Calculated properties

Q: What does r2SCAN-D4//ωB97X-D3(BJ) give for the gas-phase ligand-exchange reaction of MoO2Br2 with SiH3N(CH3)2 to form MoO2(N(CH3)2)Br and SiH3Br (remark: not checked against measurements)?
A: The heat of reaction ΔH at 298 K is -26.4 kJ mol⁻¹.

Q: What does PBE0-D3(BJ) give for the gas-phase reaction TiCp(NMe2)3 + H2 → TiCpH(NMe2)2 + HNMe2 (remark: not checked against measurements)?
A: The heat of reaction at 298 K (ΔH, negative if exothermic) is 62.7 kJ mol⁻¹ and the ΔS of reaction at T = 298 K and p = 1 bar is 54 J/(mol K).

Task: estimate the PBE0-D3(BJ)//ωB97X-D3(BJ) result for the reaction of BF3 with HCl to form BClF2 and HF in the gas phase.
Answer: heat of reaction ΔH at 298 K 61.9 kJ mol⁻¹

Q: What does ωB97M-V//ωB97X-D3(BJ) give for gas-phase H2 activation by Pt(CH3)2(CO)2 through oxidative addition to yield PtH2(CH3)2(CO)2 (remark: this method missed its lab check on transition metals' reaction enthalpies)?
A: The heat of reaction ΔH at 298 K is 65.3 kJ mol⁻¹, the Gibbs free energy change for the reaction at 100 °C and 1 bar is 108.1 kJ mol⁻¹, the Gibbs free energy change for the reaction at 200 °C and 1 bar is 120.3 kJ mol⁻¹, the Gibbs free energy change for the reaction at 300 °C and 1 bar is 132.7 kJ mol⁻¹ and the Gibbs free energy change for the reaction at 400 °C and 1 bar is 145.1 kJ mol⁻¹.

Task: estimate the ωB97M-V//PBE0-D3(BJ) result for the gas-phase reaction TeH(hmds) → Te + SiMe3(NHSiMe3) (hmds: bis(trimethylsilyl)amido) (remark: not checked against measurements; spin-orbit coupling is treated only roughly).
Answer: heat of reaction at 298 K (ΔH, negative if exothermic) 41.3 kJ mol⁻¹, Gibbs free energy of reaction at 298 K and 1 bar 2 kJ mol⁻¹, Gibbs free energy of reaction at 500 K and 1 bar -26 kJ mol⁻¹ and Gibbs free energy of reaction at 700 K and 1 bar -53 kJ mol⁻¹

Q: What does PW6B95-D3(BJ)//ωB97X-D3(BJ) give for the gas-phase insertion SiHCl3 + SiCl2 → SiHCl2SiCl3?
A: The heat of reaction ΔH at 298 K is -132.5 kJ mol⁻¹.

Q: What does ωB97M-V//PBE0-D3(BJ) give for the gas-phase reaction Al(CH3)ClF → AlClF + CH3 (remark: not checked against measurements)?
A: The ΔH_rxn at 298 K is 362.5 kJ mol⁻¹.

Task: estimate the r2SCAN-D4//ωB97X-D3(BJ) result for the reaction of SiCl(CH3)3 with CH3OH to form Si(CH3)3(OCH3) and HCl in the gas phase.
Answer: heat of reaction ΔH at 298 K 6.1 kJ mol⁻¹

Q: What does ωB97M-V//ωB97X-D3(BJ) give for the gas-phase reaction RuO4 + SiCl(OSiH3)3 → RuO3(OSi(OSiH3)3)Cl (second reactant: a molecular model of a chloride; surface modeled: silica) (remark: not checked against measurements; a species has a lower, rearranged form)?
A: The heat of reaction ΔH at 298 K is 77.7 kJ mol⁻¹, the Gibbs free energy change for the reaction at 100 °C and 1 bar is 140.2 kJ mol⁻¹, the Gibbs free energy change for the reaction at 200 °C and 1 bar is 157.5 kJ mol⁻¹, the Gibbs free energy change for the reaction at 300 °C and 1 bar is 174.8 kJ mol⁻¹ and the Gibbs free energy change for the reaction at 400 °C and 1 bar is 191.9 kJ mol⁻¹.

Task: estimate the PW6B95-D3(BJ)//ωB97X-D3(BJ) result for the gas-phase reaction Mo(N(CH3)2)4 + SiH3NHSiH3 → Mo(N(SiH3)2)(N(CH3)2)3 + HN(CH3)2 (second reactant: a molecular model of an imide bridge; surface modeled: silicon nitride) (remark: not checked against measurements).
Answer: heat of reaction ΔH at 298 K -12.6 kJ mol⁻¹

Q: What does ωB97M-V//PBE0-D3(BJ) in PySCF give for the gas-phase reaction Rh(C2H4)2(acac) → Rh(C2H4)2 + acac (acac: acetylacetonate) (remark: not checked against measurements; unsure, as CCSD(T) disagrees)?
A: The ΔH_rxn at 298 K is 351.5 kJ mol⁻¹.

Task: estimate the ωB97M-V//ωB97X-D3(BJ) result for the gas-phase reaction MoOF4 + Si(OCH3)(OSiH3)3 → MoO(CH3O)F3 + SiF(OSiH3)3 (second reactant: a molecular model of a methoxy group; surface modeled: silica) (remark: not checked against measurements).
Answer: heat of reaction ΔH at 298 K -37.6 kJ mol⁻¹, Gibbs free energy change for the reaction at 100 °C and 1 bar -40.0 kJ mol⁻¹, Gibbs free energy change for the reaction at 200 °C and 1 bar -40.9 kJ mol⁻¹, Gibbs free energy change for the reaction at 300 °C and 1 bar -41.8 kJ mol⁻¹ and Gibbs free energy change for the reaction at 400 °C and 1 bar -42.8 kJ mol⁻¹

Task: estimate the PBE0-D3(BJ)//ωB97X-D3(BJ) result for the gas-phase reaction HfCp2Cl2 + SiF(OH)(OSiH3)2 → Hf(OSiF(OSiH3)2)CpCl2 + CpH (second reactant: a molecular model of a silanol beside a fluoride; surface modeled: silica) (remark: not checked against measurements).
Answer: heat of reaction ΔH at 298 K -19.5 kJ mol⁻¹

Q: What does rev-vdW-DF2//PBE0-D3(BJ) give for the gas-phase reaction Mo(C6H6)(CO)3 → Mo(CO)3 + C6H6 (remark: not checked against measurements)?
A: The ΔH_rxn at 298 K is 243.6 kJ mol⁻¹.

Q: What does r2SCAN+rVV10//PBE0-D3(BJ) give for the gas-phase reaction NiCp2 → NiCp + Cp (remark: not checked against measurements)?
A: The ΔH_rxn at 298 K is 378.3 kJ mol⁻¹.

Q: What does PBE0-D3(BJ) give for the gas-phase reaction P(OtBu)3 → P(OH)(OtBu)2 + Me2C=CH2 (remark: not checked against measurements)?
A: The heat of reaction at 298 K (ΔH, negative if exothermic) is 60.7 kJ mol⁻¹ and the ΔS of reaction at T = 298 K and p = 1 bar is 196 J/(mol K).

Task: estimate the r2SCAN-D4//PBE0-D3(BJ) result for the gas-phase reaction Zr(N(CH3)2)4 → Zr(N(CH3)2)3(CH3N) + CH3 (remark: not checked against measurements).
Answer: ΔH_rxn at 298 K 302.6 kJ mol⁻¹

Task: estimate the rev-vdW-DF2//PBE0-D3(BJ) result for the gas-phase reaction SiH(CH3)3 → SiH(CH3)2 + CH3 (remark: not checked against measurements).
Answer: ΔH_rxn at 298 K 366.3 kJ mol⁻¹

Task: estimate the optB88-vdW//PBE0-D3(BJ) result for the gas-phase reaction Si2H6 → SiH3SiH + H2 (remark: not checked against measurements).
Answer: ΔH_rxn at 298 K 222.9 kJ mol⁻¹

Q: What does ωB97M-V//PBE0-D3(BJ) give for the gas-phase reaction Se(NHtBu)2 → Se(NH2)(NHtBu) + Me2C=CH2 (remark: not checked against measurements)?
A: The heat of reaction at 298 K (ΔH, negative if exothermic) is 72.5 kJ mol⁻¹, the Gibbs free energy of reaction at 298 K and 1 bar is 13 kJ mol⁻¹, the Gibbs free energy of reaction at 500 K and 1 bar is -28 kJ mol⁻¹ and the Gibbs free energy of reaction at 700 K and 1 bar is -69 kJ mol⁻¹.

Task: estimate the ωB97M-V//PBE0-D3(BJ) result for the gas-phase reaction cyclo[CH2CH2CH2CH2CH2CH2] → cyclo[CH2CH2CH2CH2CH2CH] + H.
Answer: ΔH_rxn at 298 K 412.0 kJ mol⁻¹

Q: What does ωB97M-V//ωB97X-D3(BJ) give for gas-phase Si2H6 activation by Co(CO)3 through oxidative addition to yield Co(SiH3)2(CO)3 (remark: this method missed its lab check on transition metals' reaction enthalpies; the bond is only partly broken in the product)?
A: The heat of reaction ΔH at 298 K is -73.7 kJ mol⁻¹, the Gibbs free energy change for the reaction at 100 °C and 1 bar is -12.5 kJ mol⁻¹, the Gibbs free energy change for the reaction at 200 °C and 1 bar is 4.3 kJ mol⁻¹, the Gibbs free energy change for the reaction at 300 °C and 1 bar is 21.0 kJ mol⁻¹ and the Gibbs free energy change for the reaction at 400 °C and 1 bar is 37.6 kJ mol⁻¹.

Q: What does ωB97M-V//ωB97X-D3(BJ) give for the gas-phase reaction MoOCl4 + Si(OH)2(OSiH3)2 → MoO(OSi(OH)(OSiH3)2)Cl3 + HCl (second reactant: a molecular model of a geminal silanol; surface modeled: silica) (remark: not checked against measurements; the new group bends back onto the metal, which a surface may not allow)?
A: The heat of reaction ΔH at 298 K is -43.2 kJ mol⁻¹, the Gibbs free energy change for the reaction at 100 °C and 1 bar is -19.7 kJ mol⁻¹, the Gibbs free energy change for the reaction at 200 °C and 1 bar is -13.6 kJ mol⁻¹, the Gibbs free energy change for the reaction at 300 °C and 1 bar is -7.7 kJ mol⁻¹ and the Gibbs free energy change for the reaction at 400 °C and 1 bar is -1.8 kJ mol⁻¹.

Q: What does rev-vdW-DF2//PBE0-D3(BJ) give for the gas-phase reaction cyclo[C(CH(CH3)2)CH2CH2CH(CH3)CH2CH] → cyclo[C(CH(CH3)2)CHCH2CH(CH3)CHCH] + H2 (remark: not checked against measurements)?
A: The ΔH_rxn at 298 K is 100.6 kJ mol⁻¹.

Task: estimate the r2SCAN-D4//PBE0-D3(BJ) result for the gas-phase reaction Cu(iPr-amd) → Cu(CH3) + CH3CH(CH3)NC(CH3)NCHCH3 (iPr-amd: N,N'-diisopropylacetamidinate) (remark: not checked against measurements).
Answer: ΔH_rxn at 298 K 126.6 kJ mol⁻¹

Task: estimate the PW6B95-D3(BJ)//ωB97X-D3(BJ) result for the gas-phase reaction HfI4 + SiH3OH → Hf(OSiH3)I3 + HI (second reactant: a molecular model of a lone silanol, in its smallest model; surface modeled: silica) (remark: not checked against measurements).
Answer: heat of reaction ΔH at 298 K -27.3 kJ mol⁻¹

Task: estimate the ωB97M-V//ωB97X-D3(BJ) result for the gas-phase reaction WF6 + Si(NH2)4 → W(NH2)F5 + SiF(NH2)3 (second reactant: a molecular model of an amino group; surface modeled: silicon nitride) (remark: not checked against measurements).
Answer: heat of reaction ΔH at 298 K -46.3 kJ mol⁻¹, Gibbs free energy change for the reaction at 100 °C and 1 bar -59.8 kJ mol⁻¹, Gibbs free energy change for the reaction at 200 °C and 1 bar -63.1 kJ mol⁻¹, Gibbs free energy change for the reaction at 300 °C and 1 bar -66.3 kJ mol⁻¹ and Gibbs free energy change for the reaction at 400 °C and 1 bar -69.5 kJ mol⁻¹

Task: estimate the r2SCAN-D4//PBE0-D3(BJ) result for the gas-phase reaction AlH2(OiPr) → AlH2(OH) + propene (remark: not checked against measurements).
Answer: heat of reaction at 298 K (ΔH, negative if exothermic) 61.2 kJ mol⁻¹

Task: estimate the r2SCAN-D4//PBE0-D3(BJ) result for the gas-phase reaction Ag(Me-amd) + H2O → Ag(OH) + HMe-amd (Me-amd: N,N'-dimethylacetamidinato) (remark: not checked against measurements).
Answer: heat of reaction at 298 K (ΔH, negative if exothermic) 47.1 kJ mol⁻¹

Q: What does ωB97M-V//ωB97X-D3(BJ) give for the ligand redistribution WOCl4(g) + BH3(g) → WH(O)Cl3(g) + BH2Cl(g) (remark: not checked against measurements)?
A: The heat of reaction ΔH at 298 K is -28.4 kJ mol⁻¹, the Gibbs free energy change for the reaction at 100 °C and 1 bar is -40.6 kJ mol⁻¹, the Gibbs free energy change for the reaction at 200 °C and 1 bar is -43.9 kJ mol⁻¹, the Gibbs free energy change for the reaction at 300 °C and 1 bar is -47.0 kJ mol⁻¹ and the Gibbs free energy change for the reaction at 400 °C and 1 bar is -50.2 kJ mol⁻¹.

Q: What does r2SCAN-D4//PBE0-D3(BJ) give for the gas-phase reaction HfCl3(OEt) → HfHCl3 + MeCHO (remark: not checked against measurements)?
A: The heat of reaction at 298 K (ΔH, negative if exothermic) is 271.4 kJ mol⁻¹.

Q: What does ωB97M-V//PBE0-D3(BJ) give for the gas-phase reaction SbH3 + NH3 → SbH2(NH2) + H2 (remark: not checked against measurements)?
A: The heat of reaction at 298 K (ΔH, negative if exothermic) is 37.9 kJ mol⁻¹, the Gibbs free energy of reaction at 298 K and 1 bar is 41 kJ mol⁻¹, the Gibbs free energy of reaction at 500 K and 1 bar is 42 kJ mol⁻¹ and the Gibbs free energy of reaction at 700 K and 1 bar is 42 kJ mol⁻¹.